DFT results

Sc2GeS (P63/mmc) by PBEsol => compression modulus 88 GPa